Compound, Symmetry, Case, Method, Result
monoclinic Mg2CoNi2Si, "C2/m, no. 12", -, DFT-r2SCAN, computed VBM–CBM gap 0.00 eV
monoclinic Cd2P2O7, "C2/m, no. 12", -, PBE0, formation energy -2.03 eV per atom
trigonal RhTeI, "P3m1, no. 156", -, r²SCAN+rVV10, density 7.20 g/cm3; decomposition energy (negative if stable) 16 meV atom⁻¹; cohesive energy (E_coh) 3.63 eV per atom
monoclinic Li3AlSe3, "Pm, no. 6", -, DFT-r2SCAN, density 3.25 g/cm3; decomposition energy (negative if stable) 39 meV atom⁻¹; cohesive energy (E_coh) 3.57 eV per atom
H3CO–Si(O)(O)–Si–CH3 dimers at +1% strain, -, -, "VASP (PBE, half hole)", "core-level shift (CLS) of O 1s 0.60 eV; ΔBE(Si 2p, left atom) 2.73 eV"
NiSi2 (C1) structure at a richness in silicon of 0.7, -, -, "Our DFT code (PBE, five facets)", proportion of {100} facets 0.195 %; proportion of the predominant facets 57.9 %; work function spread 177 meV; mean surface stress 2.00 N/m
rhombohedral NaB2AsO6, "R-3, no. 148", metal: Na, DFT-r2SCAN, onset voltage of reduction relative to sodium 3.05 V; first-step Na uptake capacity 71 mAh/g; Vox vs. Na 3.72 V; gravimetric capacity from sodium released in the initial oxidation step 93 mAh/g
rhombohedral PbGe(BO3)2, "R-3, no. 148", -, DFT-PBEsol, formation energy -2.00 eV per atom